Zr2TiZn (space group P42/mmc), on the lattice of Zr2TiAu | WC | density of states within about 0.2 eV of the Fermi level: 1.050 states/eV per atom
ZnC4H4Se4 (space group C2) | PBEsol | mean electronic relative permittivity: 4.522 | long-wavelength refractive index (mean over directions): 2.127
Li4HgSb2 (lithium mercury antimonide) (space group R-3m) | r2SCAN | volume: 25.9 Å³/atom
wurtzite-kesterite silver zinc tin sulfide | PBEsol | lowest optical phonon at the zone centre (negative if imaginary): 35.33 cm⁻¹
ZrCs2Br5I (space group I4mm) | r2SCAN | energy of formation: -1.98 eV/atom
Mg3BN3 (space group P63/mmc), -2% biaxial strain in the (0001) plane | revM06 | theoretical smallest direct gap: 4.569 eV
Al6As5Sb (space group Pmm2) | PBEsol | energy of formation: -0.37 eV/atom
KBrCl2 (space group R-3m), using the RbBrCl2 cell parameters | PBEsol (remark: without LO-TO splitting) | top optical phonon: 273 cm-1
CrCaBr5Cl (space group P1) | LDA | largest spin moment on one atom: 2.558 μB
Y2InSn (space group Amm2) | PET-OMAD-S (machine-learned potential) (remark: without LO-TO splitting) | top optical phonon: 170 cm-1
ordered In0.5Ga0.5Sb (space group P-4m2) | HSE06 | theoretical band gap: 0.39 eV; vs experimental value: In0.5Ga0.5Sb (alloy, F-43m): band gap 0.34 eV
HfNi2As2 (hafnium nickel arsenide) (space group P-3m1) | HSE06 | volume: 15.7 Å³/atom
ordered Cu5Sn0.5Ge0.5 (space group C2/m), at 3 GPa | HISS | theoretical band gap: 0.00 eV
ZrTi3Cu4 (space group P4mm) | HISS | theoretical band gap: 0.00 eV
manganese thiochromite (space group P-1) | LDA (remark: doubtful: the gap is so narrow that the bands may be crossed or inverted) | theoretical band gap: 0.06 eV
intermetallic SrYIr4 (space group F-43m) | PBEsol | volume: 18.0 Å³/atom
LiGeNO (space group R3m) | PBEsol | lowest optical phonon at the zone centre (negative if imaginary): 165.6 cm⁻¹ | mean lattice thermal conductivity at 300 K: 62.41 W/(m K) | lattice thermal conductivity across the c axis at 300 K: 85.54 W/(m K) | lattice thermal conductivity along the c axis at 300 K: 16.15 W/(m K) | mean lattice thermal conductivity at 300 K with a single isotope of each element: 70.17 W/(m K) | mean electronic relative permittivity: 4.128
Ba2Mn4PbGe3 (barium manganese lead germanide) (space group Amm2) | r2SCAN (remark: doubtful: it relaxed to a cell whose proportions differ from the given one's by over 8%) | net moment: 1.60 μB/atom
ordered In2S2Te0.5Se0.5 (space group Imm2) | SOGGA | mean electronic relative permittivity: 5.446 | long-wavelength refractive index (mean over directions): 2.334
ordered Sr0.5Ca0.5O2 (space group C2) | PBEsol | hole mass (harmonic mean over directions): 1.477 m_e | shear modulus (Hill average): 39.45 GPa | Young's modulus (Hill average): 102.8 GPa | Poisson's ratio (Hill average): 0.303 | longitudinal speed of sound in a polycrystal: 6.005 km/s
Mn3Ca2As2O2 (space group I-4m2) | vdW-DF | density of states within about 0.2 eV of the Fermi level: 0.479 states/eV per atom | spin polarisation near the Fermi level: -32.71 % | largest spin moment on one atom: 3.854 μB
Nb2TiSnS8 (niobium titanium tin sulfide) (space group P-1) | HSE06+D3(BJ) | energy of formation: -1.07 eV/atom
Cd2MgS2Te (space group P3m1), at 6 GPa | evGW@r2SCAN | theoretical smallest direct gap: 1.411 eV
Al2Cs2As2S (space group C2/m), at 4 GPa | B3LYP (remark: without LO-TO splitting) | top optical phonon: 430 cm-1
Al2SnSe (aluminum tin selenide) (space group I-42d), +2% equibiaxial strain in (110) | PBEsol (remark: doubtful) | static permittivity: 17.3
Zr3Se5Te (space group P3m1) | r2SCAN+D3(BJ) | lowest optical phonon at the zone centre (negative if imaginary): 20.55 cm⁻¹
Al3Au4Sn (space group Im-3m) | HSE06 | theoretical band gap: 0.00 eV
intermetallic IrRu (space group C2/m) | HSEsol+SOC | volume: 13.4 Å³/atom
Cd3HgSb4As4 (space group R3m), +4.5% biaxial strain in the (0001) plane, other dimensions held | PBEsol | density of states within about 0.4 eV of the Fermi level: 0.396 states/eV per atom | mean in-plane stress, positive in tension: 3.664 GPa
intermetallic Mg3Al (space group Pm-3m) | LDA | energy of formation: 0.00 eV/atom
NaAu3SnTe4 (sodium gold tin telluride) (space group P-43m) | SCAN (remark: doubtful: it includes the strain energy of another functional's geometry) | energy of formation: -0.05 eV/atom
BaO3 (space group Aea2) | LDA | energy of formation: -1.68 eV/atom